First-principles data

Compound	Symmetry	Case	expt.	Functional	Remark	Result
Ni2ZnSn2	P-3m1	(11-20) surface plane, sites: 2	-	RPA, on RPBE's structures	-	CO adsorption energy (RPA) -0.75 eV
CsPt2Ge2	Fmmm	(010) surface	-	r²SCAN	-	work function Φ 0.91 eV
Sn2Se3	C2/m	-	-	r2SCAN+rVV10	-	volume 26.8 A^3/atom
KTiON	I212121	-	-	r²SCAN	-	magnetic moment 0.00 μ_B/atom
SrCa3O4	Cmmm	(021) surface plane	-	r²SCAN	-	ionization potential (IP) 4.02 eV
AgCuAl2S4	I-4	-	-	HSE	-	magnetic moment 0.00 μ_B/atom
Ga11AlO18	Cm	(40-1) surface plane	-	r2SCAN+rVV10	-	surface energy per unit area 1.38 J m⁻²
Sc2SiO5	P-1	-	Sc2SiO5 (C2/c): density 3.49 g/cm³	HSE	-	calculated minimum vertical gap between the valence and conduction bands 5.93 eV; mass per unit volume 3.54 g/cm³; decomposition energy (negative if stable) 30 meV/atom
La5Sc	Cmcm	-	-	LDA	-	volume 30.4 A^3/atom
Rb2HI	R-3m	-	-	r2SCAN+rVV10	-	enthalpy of formation -0.95 eV atom⁻¹
Hf2Ta13Hg3	Cmm2	(001) surface	-	r²SCAN	-	surface energy per unit area 0.79 J m⁻²
ZnAl3SnN5	I-4	-	-	r²SCAN	-	mass per unit volume 4.81 g/cm³; decomposition energy (negative if stable) 62 meV/atom; energy of cohesion 4.90 eV atom⁻¹
TiSi2P4	R3m	-	-	r²SCAN	-	enthalpy of formation -0.42 eV atom⁻¹
InAlP2	P-4m2	-	-	r2SCAN+rVV10	-	modulus of rigidity 41 GPa; E 106 GPa
Ni2Mn2Th5N9	Immm	-	-	r2SCAN+rVV10	-	mass per unit volume 10.50 g/cm³; decomposition energy (negative if stable) 57 meV/atom; energy of cohesion 6.49 eV atom⁻¹; DOS at the Fermi level 0.16 per eV per atom
IrPt6ZnSi4	P-43m	-	-	OFR2	-	enthalpy of formation -0.61 eV atom⁻¹
Nd6Mg3O2N2Se6F2	P-1	(111) surface plane	-	r²SCAN	4f levels left out	ionization potential (IP) 5.06 eV
HgCdTe2	R3m	-	-	r2SCAN+rVV10	-	mass per unit volume 6.80 g/cm³; decomposition energy (negative if stable) 4 meV/atom; energy of cohesion 2.10 eV atom⁻¹
stillwellite-type BaBAsO5	-	-	-	DD-RSH-CAM with spin-orbit coupling	-	calculated lowest direct band-to-band transition energy minus band gap in DD-RSH-CAM 0.00 eV
Ru2TiGe	Fm-3m	-	-	r²SCAN	-	enthalpy of formation -0.76 eV atom⁻¹
Tc3Pt	P63/mmc	slab: large	-	r²SCAN	−0.76 eV on another face	meta-GGA (r2SCAN) adsorption energy for *N -1.57 eV
Pt6Cu2Be	P-31m	(0001) surface plane	-	r²SCAN	-	work function Φ 5.42 eV
RbSiH2F3	R3m	-	-	r2SCAN+rVV10	-	volume 16.9 A^3/atom
CaRhPd6	P63/mmc	-	-	r²SCAN	-	magnetic moment 0.28 μ_B/atom